HSE06-D3(BJ)//r²SCAN+rVV10 run on Si(110) slab with one H adsorbed on each Si atom of the top layer, MoOCl4 adsorbed, 1.25 nm² of surface per supercell (remark: not checked against measurements; an electron probably moves on adsorption; its electronic state is in doubt) finished: adsorption energy of the intact molecule, negative when bound = -0.72 eV
transition-state theory on optB88-vdW//r²SCAN+rVV10 run on bare cubic-phase TaN(100) with a distortion, reaction [C5H4N]* + MoO2Cl2 → Cl* + [C5H4N]MoO2Cl* at a full inhibitor layer of pyridine (bound by pyridine → C5H4N* + ½ H2; 5.2 per nm²), 1.54 nm² supercell, gas pressure 10 Pa (remark: not checked against measurements; a higher saddle may lie on the way; from a constrained structure, not a true saddle; its electronic state is in doubt; the adsorbed precursor is ionized, so this holds only at about one per cell; the ideal slab's distortion is peculiar to this cell; the product can fall back, so it assumes a further step that takes 1 s; the reference layer relaxed to a lower form; the top is only an upper limit; the top may be a constrained point on the way into the layer; with estimated vibrations) finished: base-10 logarithm of the per-site net rate in s⁻¹ at 250 °C, assuming no competing reactions = -32.5, base-10 logarithm of the per-site net rate in s⁻¹ at 400 °C, assuming no competing reactions = -28.6, base-10 logarithm of the per-site net rate in s⁻¹ at 550 °C, assuming no competing reactions = -26.1
transition-state theory on rev-vdW-DF2//r²SCAN+rVV10 (no better than guessing on published processes) run on bare Mo(110) versus α-cristobalite SiO2(101) with 4.9 single silanols per nm², initial uptake of bis(ethylbenzene)molybdenum with no inhibitor, at 10 Pa precursor (remark: this method missed its lab check on sticking probabilities; first steps on ideal surfaces, not a film's selectivity; the limits are for a further step that takes 1 s or no time; this approach missed its lab check on selectivity; uptake on Mo(110) may be too high; uptake on hydroxylated cristobalite may be too low) finished: lower limit of log10 of the uptake rate on Mo(110) over that on hydroxylated cristobalite (150 °C) = 12.7, lower limit of log10 of the uptake rate on Mo(110) over that on hydroxylated cristobalite (250 °C) = 11.4, lower limit of log10 of the uptake rate on Mo(110) over that on hydroxylated cristobalite (350 °C) = 10.6, upper limit of log10 of the uptake rate on Mo(110) over that on hydroxylated cristobalite (150 °C) = 15.1, upper limit of log10 of the uptake rate on Mo(110) over that on hydroxylated cristobalite (250 °C) = 15.9, upper limit of log10 of the uptake rate on Mo(110) over that on hydroxylated cristobalite (350 °C) = 16.5
transition-state theory on rev-vdW-DF2//r²SCAN+rVV10 run on bare (111) face of copper, reaction Mo(PhEt)2 → C16H19Mo* + H* (by C-H scission; Mo(PhEt)2 = bis(ethylbenzene)molybdenum), 1.48 nm² supercell, gas pressure 10 Pa (remark: this method missed its lab check on sticking probabilities; the path was followed in a higher electronic state; the saddle may be that of another motion; with estimated vibrations) finished: log10(k_rev/s⁻¹) at 250 °C = 0.6
transition-state theory on optB88-vdW//r²SCAN+rVV10 run on bare (110) face of tungsten, reaction [C4H9S]* + MoO2Br2 → Br* + [C4H9S]MoO2Br* at a full inhibitor layer of butanethiol (bound by BuSH → C4H9S* + ½ H2; 6.1 per nm²), less one molecule per cell,, 1.48 nm² supercell, gas pressure 10 Pa (remark: not checked against measurements; from a constrained structure, not a true saddle; the reference layer relaxed to a lower form; the top may be a constrained point on the way into the layer; with estimated vibrations) finished: log10(k_rev/s⁻¹) at 400 °C = -8.8, log10 of the fraction of impinging molecules that react at 400 °C = -3.3
transition-state theory on r²SCAN+rVV10 run on amorphous SiO2 surface bearing 4.1 OH groups per nm², reaction O-H* + Ru(PhEt)(Et-chd) → O-Ru(PhEt)(Et-chd·H)* (Ru(PhEt)(Et-chd) = (1-ethyl-1,4-cyclohexadiene)(ethylbenzene)ruthenium) at a full inhibitor layer of trimethoxy(propyl)silane (bound by Si(nPr)(OMe)3 + H* → SiC5H13O2* + CH4O; 2.8 per nm²), 1.45 nm² supercell, gas pressure 10 Pa (remark: not checked against measurements; a structure isn't fully relaxed; from a constrained structure, not a true saddle; one patch of a glass that a learned potential made; the slab has a lower form; with estimated vibrations) finished: lg(k/s⁻¹) for the reaction starting from the adsorbed state, 250 °C = -46.4
transition-state theory on optB88-vdW//r²SCAN+rVV10 run on bare TiN(100), reaction [C4H7O]* + HfCl4 → Cl* + [C4H7O]HfCl3* at a full inhibitor layer of butanal (bound by butanal → C4H7O* + ½ H2; 5.6 per nm²), less one molecule per cell,, 1.78 nm² cell, gas at 10 Pa (remark: not checked against measurements; from a constrained structure, not a true saddle; in the adsorbed product the ligand only bridges to the surface; the rate leaves out the wait in a deeper state, so may be far too fast; the top may be a constrained point on the way into the layer; the top of the way in, as none of the reaction's own was located; with estimated vibrations) finished: log10(k_rev/s⁻¹) at 250 °C = -2.7
transition-state theory on HSE06-D3(BJ)//r²SCAN+rVV10 run on amorphous Si3N4 film surface with NH2 and NH site densities of 4.3 and 4.3 nm⁻², respectively, reaction Si(NCO)4 → SiC4N4O4* (in which the surface's Si-N bond parts), 1.16 nm² supercell, gas pressure 10 Pa (remark: r2SCAN+rVV10 missed its lab check on sticking probabilities; its edge-sharing tetrahedra may be unusually reactive; one patch of a glass that a learned potential made; the adsorbed and transition states count from slightly different forms of the surface; the product can fall back, so it assumes a further step that takes 1 s; the reference surface relaxed to a lower form; the slab has a lower form; the surface rearranged as it relaxed; with estimated vibrations) finished: base-10 logarithm of the per-site net rate in s⁻¹ at 150 °C, assuming no competing reactions = -1.1, base-10 logarithm of the per-site net rate in s⁻¹ at 250 °C, assuming no competing reactions = -1.7, base-10 logarithm of the per-site net rate in s⁻¹ at 350 °C, assuming no competing reactions = -2.1, base-10 logarithm of the per-site net rate in s⁻¹ at 450 °C, assuming no competing reactions = -3.1
optB88-vdW//r²SCAN+rVV10 run on amorphous Ta2O5 surface bearing 4.7 OH groups per nm², reaction O-H* + MoCl5 → O-MoCl4* + HCl at a full inhibitor layer of trimethoxy(propyl)silane (bound by Si(nPr)(OMe)3 + H* → SiC5H13O2* + CH4O; 1.6 per nm²), less one molecule per cell,, 1.27 nm² of surface per supercell (remark: not checked against measurements; one patch of a glass that a learned potential made; the slab has a lower form) finished: ΔE‡ relative to the separated reactants = -0.94 eV, surface reaction barrier starting from the adsorbed state = 0.48 eV, transition-state destabilization by the inhibitor (positive if raised), inhibited minus uninhibited surface at their respective best sites = 1.17 eV, reaction energy from the separated reactants to the adsorbed products = -1.54 eV, ΔE_rxn (separated reactants → separated products) = -1.23 eV
r²SCAN+rVV10 run on 4H-SiC(0001), with one H on each top Si atom, tetrakis(ethylmethylamido)hafnium adsorbed, 1.56 nm² cell (remark: on the hexagonally stacked one of this polytype's two terraces) finished: nearest molecule-to-surface H-H distance = 2.24 Å, adsorbate net charge from Bader analysis = -0.01 e
r²SCAN+rVV10 run on amorphous HfO2 with 6.7 OH per nm², reaction [C4H9S]* + ZnEt2 → Et* + [C4H9S]ZnEt (ZnEt2 = diethylzinc) at a full inhibitor layer of butanethiol (bound by BuSH + OH* → C4H9S* + H2O; 3.3 per nm²), less one molecule per cell,, 1.19 nm² cell (remark: one patch of a glass that a learned potential made) finished: interatomic distance between the reacting zinc and sulfur atoms at the transition state = 2.34 Å, interatomic distance between the reacting carbon and hafnium atoms at the transition state = 2.43 Å, interatomic distance between the reacting zinc and carbon atoms at the transition state = 2.20 Å, interatomic distance between the reacting sulfur and hafnium atoms at the transition state = 3.61 Å
optB88-vdW//r²SCAN+rVV10 run on amorphous Si2N2O with 1.7 NH2, 3.4 OH and 3.4 NH per nm², reaction N-H* + Ru(PhEt)(Et-chd) → N-Ru(Et-chd)(PhEt·H)* (Ru(PhEt)(Et-chd) = (1-ethyl-1,4-cyclohexadiene)(ethylbenzene)ruthenium), 1.18 nm² cell (remark: r2SCAN+rVV10 missed its lab check on barriers; a lower path may exist; crowded by its periodic images; its edge-sharing tetrahedra may be unusually reactive; one patch of a glass that a learned potential made; the slab has a lower form) finished: surface reaction barrier starting from the adsorbed state = 1.99 eV, ΔE‡ relative to the separated reactants = 0.81 eV
rev-vdW-DF2//r²SCAN+rVV10 run on hydroxylated hexagonal La2O3(0001), with 10.0 OH per nm², reaction HfCp(NMe2)3 → Hf(C5H5)(NMe2)2* + NMe2* (HfCp(NMe2)3 = (cyclopentadienyl)tris(dimethylamido)hafnium), 1.20 nm² cell (remark: not checked against measurements; the slab has a lower form; the surface has many forms, and lower ones may exist) finished: reaction energy from the separated reactants to the adsorbed products = -1.55 eV
transition-state theory on rev-vdW-DF2//r²SCAN+rVV10 run on bare (0001) face of ruthenium, tricarbonyl(trimethylenemethane)ruthenium adsorbed on a full inhibitor layer of pinacolborane (bound by HBpin → BC6H12O2* + ½ H2; 2.5 per nm²), less one molecule per cell,, 1.57 nm² supercell, gas pressure 10 Pa (remark: not checked against measurements; with estimated vibrations) finished: log10 of the fractional coverage of physisorbed or chemisorbed intact molecules in equilibrium with the gas at 250 °C, not counting reactions = 0.0
r²SCAN+rVV10 run on Cu2O(100) with 5.6 bridging OH/nm² standing in for copper's native oxide, carrying the product of the reaction O-H* + MoOF4 → O-MoOF3* + HF, H2 adsorbed, 1.43 nm² of surface per supercell (remark: the precursor's own reaction is doubtful) finished: change in the cell's dipole moment on adsorption (positive if its positive end points outward) = 0.01 e Å, ZPVE contribution to the adsorption energy = 0.05 eV, entropy change upon adsorption within the harmonic approximation, T = 250 °C, p = 1 bar = -71 J/(mol K)
transition-state theory on rev-vdW-DF2//r²SCAN+rVV10 (no better than guessing on published processes) run on bare Pt(111) versus amorphous Si3N4 with surface densities of 4.3 nm⁻² NH2 and 4.3 nm⁻² NH, initial uptake of tris(acetylacetonato)ruthenium with no inhibitor, at 10 Pa precursor (remark: this method missed its lab check on sticking probabilities; first steps on ideal surfaces, not a film's selectivity; one patch of a glass that a learned potential made; the slab has a lower form; this approach missed its lab check on selectivity; uptake on Pt(111) may be too high) finished: log10 of the ratio of the uptake rate on Pt(111) to that on Si3N4 at 150 °C = 16.0, log10 of the ratio of the uptake rate on Pt(111) to that on Si3N4 at 250 °C = 14.3, log10 of the ratio of the uptake rate on Pt(111) to that on Si3N4 at 350 °C = 12.4
ωB97M-V//r²SCAN+rVV10 run on amorphous Al2O3 with 7.2 OH per nm², reaction O-[C3H9Si]* + InMe3 → O-InMe2* + [C3H9Si]Me (InMe3 = trimethylindium) at a full inhibitor layer of (dimethylamino)trimethylsilane (bound by SiMe3(NMe2) + H* → SiC3H9* + C2H7N; 2.7 per nm²), 1.11 nm² cell (remark: not checked against measurements; one patch of a glass that a learned potential made; the slab has a lower form) finished: ΔE‡ relative to the separated reactants = 1.01 eV, surface reaction barrier starting from the adsorbed state = 1.72 eV, reaction energy from the separated reactants to the adsorbed products = -0.20 eV, ΔE_rxn (separated reactants → separated products) = 0.45 eV
r²SCAN+rVV10 run on native oxide of molybdenum, modeled as amorphous MoO3 with 4.1 OH per nm², reaction Ru(tmm)(CO)3 → Ru(tmm)(CO)2* + CO (Ru(tmm)(CO)3 = tricarbonyl(trimethylenemethane)ruthenium) at a full inhibitor layer of bis(dimethylamino)dimethylsilane (bound by SiMe2(NMe2)2 + H* → SiC4H12N* + C2H7N; 2.0 per nm²), less one molecule per cell,, 1.46 nm² of surface per supercell (remark: an unconfirmed saddle; one patch of a glass that a learned potential made) finished: interatomic distance between the reacting ruthenium and oxygen atoms at the transition state = 2.51 Å, interatomic distance between the reacting ruthenium and carbon atoms at the transition state = 2.63 Å
r²SCAN+rVV10 run on bare (110) face of molybdenum, inhibitor layer of iodoethane (bound by EtI → C2H5* + I*), 1.54 nm² of surface per supercell (remark: this method missed its lab check on layers' densities and losses) finished: differential reaction energy per molecule between coverages of 0 and 0.7 nm⁻² = -3.95 eV
transition-state theory on r²SCAN+rVV10 run on bare (111) face of iridium, reaction Hf(NMe2)4 → C8H23HfN4* + H* (by C-H scission; Hf(NMe2)4 = tetrakis(dimethylamido)hafnium) at a full inhibitor layer of aniline (bound by aniline → aniline*; 1.3 per nm²), 1.59 nm² supercell, gas pressure 10 Pa (remark: not checked against measurements; an unconfirmed saddle; with estimated vibrations) finished: Arrhenius activation energy of the surface reaction starting from the adsorbed state at 250 °C = 0.45 eV, log₁₀ of the Arrhenius prefactor for the surface reaction starting from the adsorbed state, in s⁻¹, at 250 °C = 7.7, lg(k/s⁻¹) for the reaction starting from the adsorbed state, 250 °C = 3.3, log10(k_rev/s⁻¹) at 250 °C = 4.5, log10 of the fraction of impinging molecules that react at 250 °C = -3.8
r²SCAN+rVV10 run on bare NiAl(110) surface, reaction Ru(tmm)(CO)3 → Ru(tmm)(CO)2* + CO* (Ru(tmm)(CO)3 = tricarbonyl(trimethylenemethane)ruthenium), 0.92 nm² of surface per supercell (remark: not checked against measurements) finished: reaction energy before product desorption, relative to the separated reactants, with the surface annealed = -2.06 eV
transition-state theory on rev-vdW-DF2//r²SCAN+rVV10 run on model of the native oxide film on cobalt, wurtzite CoO(0001) with bridging OH at a surface density of 5.7 nm⁻², reaction O-H* + Ru(tmm)(CO)3 → O-Ru(CO)3(tmm·H)* (Ru(tmm)(CO)3 = tricarbonyl(trimethylenemethane)ruthenium) at a full inhibitor layer of butylphosphonic acid (bound by BuPO3H2 → PC4H10O3* + H*; 2.8 per nm²), less one molecule per cell,, 1.40 nm² supercell, gas pressure 10 Pa (remark: not checked against measurements; the product can fall back, so it assumes a further step that takes 1 s; the reference layer relaxed to a lower form; this method nearly closes the oxide's gap; with estimated vibrations) finished: base-10 logarithm of the per-site net rate in s⁻¹ at 150 °C, assuming no competing reactions = -10.2, base-10 logarithm of the per-site net rate in s⁻¹ at 250 °C, assuming no competing reactions = -10.8, base-10 logarithm of the per-site net rate in s⁻¹ at 350 °C, assuming no competing reactions = -11.3
rev-vdW-DF2//r²SCAN+rVV10 run on a-TiO2 (4.1 OH nm⁻²) bearing O-Ru(dmpd)* from O-H* + Ru(dmpd)2 → O-Ru(dmpd)* + Hdmpd, reaction Ru(dmpd)* + H2 → RuH(dmpd)* + H* (with that H on an atom that held the fragment), 1.46 nm² of surface per supercell (remark: not checked against measurements; one patch of a glass that a learned potential made; the precursor's own reaction is doubtful) finished: surface reaction barrier starting from the adsorbed state = 0.55 eV, ΔE‡ relative to the separated reactants = 0.18 eV, reaction energy from the separated reactants to the adsorbed products = -0.52 eV
transition-state theory on r²SCAN+rVV10 run on clean TiSi2(001) with the C54 structure, reaction HfCl4 → HfCl3* + Cl* at a full inhibitor layer of pyridine (bound by pyridine → C5H4N* + H*; 3.8 per nm²), less one molecule per cell,, 1.57 nm² supercell, gas pressure 10 Pa (remark: not checked against measurements; a higher saddle may lie on the way; the product can fall back, so it assumes a further step that takes 1 s; the slab has a lower form; with estimated vibrations) finished: base-10 logarithm of the per-site net rate in s⁻¹ at 150 °C, assuming no competing reactions = -18.1, base-10 logarithm of the per-site net rate in s⁻¹ at 250 °C, assuming no competing reactions = -14.6, base-10 logarithm of the per-site net rate in s⁻¹ at 350 °C, assuming no competing reactions = -12.3